When the reaction MoO(EtCp)* → MoO* + (EtCp)* on Mo(110) is calculated with r2SCAN+rVV10//rev-vdW-DF2 (remark: this method puts whole depositions too far uphill), the ΔE of reaction with adsorbates at infinite separation is 0.46 eV.

We ran optB88-vdW//rev-vdW-DF2 on the reaction TiHCpCl2* + H* → TiCpCl2* + H2* on Al-terminated Al3Ti(110) (remark: this method puts whole depositions too far uphill) and found that its ΔE of reaction with adsorbates at infinite separation is 0.32 eV.

We ran r2SCAN+rVV10 on the reaction OH* + PhSH → SPh* + H2O (PhSH = benzenethiol) on a-HfO2 with a surface OH coverage of 6.7 per nm² (1.19 nm² of surface per supercell) (remark: not checked against measurements; one patch of a glass that a learned potential made) and found that its final-state energy with products adsorbed, relative to reactants at infinite separation is -1.02 eV, its net reaction energy with reactants and products at infinite separation is 0.80 eV, its reaction energy from the separated reactants to the separated products, with the surface annealed is 0.54 eV and its product desorption energy is 1.83 eV.

When the breakup of surface-bound CCHC into adsorbed CHC and a C adatom on the (111) face of rhodium already carrying 13.9 oxygen atoms per square nanometer (slab area 1.01 × 10⁻¹⁴ cm² per cell) is calculated with rev-vdW-DF2 (remark: not checked against measurements; the surface itself rearranges; the layer rearranges into a higher form than its reference, and a lower one may exist; an adsorbed state may be short-lived; an adsorbed atom has sunk below the surface), the ΔE of reaction with adsorbates at infinite separation is -0.11 eV.

When the dissociation of adsorbed WOF2 into adsorbed WF2 and O on W(110) is calculated with optB88-vdW//rev-vdW-DF2 (remark: this method puts whole depositions too far uphill), the ΔE of reaction with adsorbates at infinite separation is -0.60 eV.

We ran rev-vdW-DF2 on the surface reaction CH3C(O)O* + O* ⟶ CH2C(O)O* + OH* on the Ru(10-11) slab (remark: not checked against measurements) and found that its ΔE of reaction with adsorbates at infinite separation is 0.45 eV.

We ran rev-vdW-DF2//r2SCAN+rVV10 on the etch step (*Si)SiF3 + F2(g) → *SiF + SiF4(g) (F2 breaking the last Si-Si back bond; once the site has reacted with 2 F2) on Si(111) with one F on each top Si atom (periodic surface cell, 1.15 nm² in area) (remark: not checked against measurements; an adsorbed atom starts beneath the surface; other bonds change too) and found that its energy change from the separated reactants to the products as adsorbed, desorption not included is -7.04 eV.

We ran r2SCAN+rVV10//rev-vdW-DF2 on Mo(NH3)I* dissociation to MoI* + NH3* on β-Mo2N(001) (Mo/N termination) (remark: this method puts whole depositions too far uphill; the program warned about an electronic state) and found that its ΔE of reaction with adsorbates at infinite separation is 0.08 eV.

When the reaction NbH3Cp2* → NbH3(cyclo[CCHCHCHCH])(Cp)* + H* on Si-terminated NbSi2(10-12) is calculated with rev-vdW-DF2 (remark: this method puts whole depositions too far uphill), the ΔE of reaction with adsorbates at infinite separation is -0.82 eV.

When the reaction [C2H3O2]* + Hf(MeCp)2Me(OMe) → Me* + [C2H3O2]Hf(MeCp)2(OMe)* (Hf(MeCp)2Me(OMe) = methoxo(methyl)bis(methylcyclopentadienyl)hafnium) at a full inhibitor layer of acetic acid (bound by AcOH → C2H3O2* + ½ H2; 6.7 per nm²), less one molecule per cell, on clean Cu(111) surface (1.48 nm² of surface per supercell) is calculated with optB88-vdW//r2SCAN+rVV10 (remark: not checked against measurements), the final-state energy with products adsorbed, relative to reactants at infinite separation is -1.14 eV.

We ran rev-vdW-DF2//r2SCAN+rVV10 on the reaction O-H* + butanal → O-(butanal·H)* on hydroxylated (-111) surface of monoclinic ZrO2, with 4.5 bridging OH groups per nm² (1.33 nm² of surface per supercell) (remark: not checked against measurements) and found that its final-state energy with products adsorbed, relative to reactants at infinite separation is -0.49 eV.

When the reaction BHOC(CH3)(CHC(CH3)(O))* → BOC(CH3)(CHC(CH3)(O))* + H* on Ir(111) is calculated with RPBE//rev-vdW-DF2 (remark: not checked against measurements), the ΔE of reaction with adsorbates at infinite separation is -0.69 eV.

We ran HSE06-D3(BJ)//r2SCAN+rVV10 on the reaction Ge-H* + BCl3 → Ge-Cl* + BHCl2 on H-terminated Ge(100)-(2×1), one H per surface dimer atom (1.28 nm² of surface per supercell) (remark: not checked against measurements) and found that its final-state energy with products adsorbed, relative to reactants at infinite separation is -0.51 eV, its net reaction energy with reactants and products at infinite separation is -0.13 eV and its product desorption energy is 0.38 eV.

When the reaction O-H* + MoO2Br2 → O-MoO2Br* + HBr on beta-Si3N4 (0001) with 6.0 OH and 6.0 NH groups per nm² (1.50 nm² of surface per supercell) is calculated with optB88-vdW//r2SCAN+rVV10 (remark: not checked against measurements; the slab has a lower form), the final-state energy with products adsorbed, relative to reactants at infinite separation is -0.20 eV, the net reaction energy with reactants and products at infinite separation is 0.04 eV and the product desorption energy is 0.24 eV.

When cleavage of Al(CH3)Cl* into AlCl* and CH3* on γ-TiAl(110) terminated by Al is calculated with r2SCAN+rVV10//rev-vdW-DF2 (remark: this method puts whole depositions too far uphill; the slab's lower magnetic state isn't used), the ΔE of reaction with adsorbates at infinite separation is 0.43 eV.

We ran optB88-vdW//rev-vdW-DF2 on MoF6* + SiI3* -> MoF5* + SiFI3* on Si-terminated tetragonal MoSi2 (112) (remark: this method puts whole depositions too far uphill; an adsorbate has partly split) and found that its ΔE of reaction with adsorbates at infinite separation is -0.83 eV.

We ran RPBE//rev-vdW-DF2 on the decomposition HCO* → CO* + H* over Si-terminated PtSi(011), indexed with b < a < c (remark: not checked against measurements) and found that its ΔE of reaction with adsorbates at infinite separation is -0.25 eV.

When the reaction Ru(EtCp)* + H2 → RuH* + EtCpH on AlN(0001), with NH2 on three in four of the top Al atoms and NH3 on the rest, carrying the product of N-H* + Ru(EtCp)2 → N-Ru(EtCp)* + EtCpH (1.00 nm² of surface per supercell) is calculated with optB88-vdW//r2SCAN+rVV10 (remark: not checked against measurements; the polar slab has an unscreened field; the precursor's own reaction is doubtful; the reference surface relaxed to a lower form), the final-state energy with products adsorbed, relative to reactants at infinite separation is 0.99 eV.

When the reaction of adsorbed Ti(NH)I4 to give adsorbed Ti(HI)NI3 on a slab of TiN(100) terminated by N/Ti is calculated with rev-vdW-DF2 (remark: this method puts whole depositions too far uphill), the ΔE of reaction with adsorbates at infinite separation is 1.25 eV.

When the reaction O-H* + MoO2Cl2 → O-MoO2Cl* + HCl at a full inhibitor layer of HCOOH (bound by HCOOH + OH* → CHO2* + H2O; 4.5 per nm²), less one molecule per cell, on amorphous Al2O3 with 7.2 OH per nm² (1.11 nm² cell) is calculated with HSE06-D3(BJ)//r2SCAN+rVV10 (remark: not checked against measurements; one patch of a glass that a learned potential made; the slab has a lower form), the final-state energy with products adsorbed, relative to reactants at infinite separation is -0.23 eV and the net reaction energy with reactants and products at infinite separation is 0.30 eV.

We ran HSE06-D3(BJ)//r2SCAN+rVV10 on the reaction O-[C8H11O2Si]* + Ru(EtCp)2 → O-Ru(EtCp)* + [C8H11O2Si]EtCp (Ru(EtCp)2 = bis(ethylcyclopentadienyl)ruthenium) at a full inhibitor layer of trimethoxy(phenyl)silane (bound by SiPh(OMe)3 + H* → SiC8H11O2* + CH4O; 2.1 per nm²) on amorphous SiO2 with 4.1 OH per nm² (1.45 nm² cell) (remark: not checked against measurements; one patch of a glass that a learned potential made; the slab has a lower form) and found that its final-state energy with products adsorbed, relative to reactants at infinite separation is 2.25 eV.

When the elementary step CHCHCHCCH* → CHCHCH* + CHC* on Si-terminated RhSi(011) in the MnP structure (b < a < c setting) is calculated with optB88-vdW//rev-vdW-DF2 (remark: not checked against measurements), the ΔE of reaction with adsorbates at infinite separation is 0.19 eV.

When surface dissociation of adsorbed H2 to 2 adsorbed H atoms on the silicon-terminated (10-12) facet of TaSi2 is calculated with optB88-vdW//rev-vdW-DF2 (remark: not checked against measurements), the ΔE of reaction with adsorbates at infinite separation is -0.58 eV.

When the reaction Rh(acac)(CO)2* → Rh(CH3C(O)CC(CH3)O)(CO)2* + H* on Al/Rh-terminated RhAl(110) (acac: acetylacetonate) is calculated with RPBE//rev-vdW-DF2 (remark: this method puts whole depositions too far uphill), the ΔE of reaction with adsorbates at infinite separation is -0.67 eV.

When the reaction Ru(tmm)(CO)3 → Ru(tmm)(CO)2* + CO* (Ru(tmm)(CO)3 = tricarbonyl(trimethylenemethane)ruthenium) at a full inhibitor layer of acetylacetone (enol) (bound by Hacac → C5H7O2* + H*; 2.6 per nm²), less one molecule per cell, on bare C54-TiSi2(001) (1.57 nm² cell) is calculated with rev-vdW-DF2//r2SCAN+rVV10 (remark: not checked against measurements; other bonds change too; the inhibitors move aside, over an unknown barrier; the slab has a lower form), the final-state energy with products adsorbed, relative to reactants at infinite separation is -2.04 eV.

When the reaction Al(C2H5)(EtCp)* → Al(EtCp)* + C2H5* on Al/Ni-terminated NiAl(110) is calculated with optB88-vdW//rev-vdW-DF2 (remark: this method puts whole depositions too far uphill), the ΔE of reaction with adsorbates at infinite separation is -0.08 eV.

We ran HSE06-D3(BJ)//r2SCAN+rVV10 on the reaction Cl* + H* → HCl(g) (recombinative desorption) at the two atoms of one dimer (Si-Cl and Ge-H) on otherwise H-covered Si0.5Ge0.5(001)-2×1, strained to the lattice of Si (−2.0%) (2.36 nm² cell) (remark: not checked against measurements; one random arrangement of the alloy) and found that its energy change of reaction, final state = separated products is 2.59 eV.